First-principles data

Compound  Space group  System  Theory  Result
BaCa₄Mg intermetallic  P4/mmm, No. 123  -  DFT (r2SCAN)  density of states within about 0.2 eV of the Fermi level 1.202 states/eV per atom; Drude plasma energy (mean over directions) 3.046 eV; Drude plasma energy (in the basal plane) 3.230 eV; Drude plasma energy (along c) 2.637 eV; resistivity times mean free path, ρλ (mean over directions) 20.94 10⁻¹⁶ Ω m²; resistivity times mean free path, ρλ (in the basal plane) 19.95 10⁻¹⁶ Ω m²
V₄FeMo₃ intermetallic  Fmmm, No. 69  -  DFT (r2SCAN)  density of states within about 0.2 eV of the Fermi level 0.675 states/eV per atom
iron ruthenium rhodium germanide FeRuRhGe  F4̄3m, No. 216  -  HSE12  density of states within about 0.2 eV of the Fermi level 0.144 states/eV per atom; spin polarisation near the Fermi level 98.47 %; shear modulus (Hill average) 92.10 GPa; Young's modulus (Hill average) 245.5 GPa; elastic constant C11 332.1 GPa; elastic constant C12 200.4 GPa
BaCaCu2Zn2  P-3m1  on the lattice of BaCaAg2Zn2  DFT-LDA  density of states within about 0.2 eV of the Fermi level 0.654 states/eV per atom